First-principles data

With GFN1-xTB (tight binding), we obtain for W3MoSe8 (Pmm2) (+1.5% uniaxial strain along [010]) a hole mass (harmonic mean over directions) of 0.979 m_e, an energy relative to the unstrained cell of 0.938 meV/atom and a uniaxial stress, positive in tension of 0.987 GPa.